DFT results

Within r²SCAN+rVV10 on rescaled rev-vdW-DF2 geometries, N occupying a subsurface interstitial site under the tetragonal MoSi2(110) surface with mixed Mo/Si termination (weakest-bound of 3 N_ads per cell (5.6 nm⁻²) taken to its lowest-energy N_sub site ≤ 2.15 Å deep, the rest remaining N_ads) (remark: the same calculation in rev-vdW-DF2 missed its lab check on pure metals; metastable, as a structure with another adatom moved lies lower) is found to have an energy with respect to surface-adsorbed N of 1.17 eV.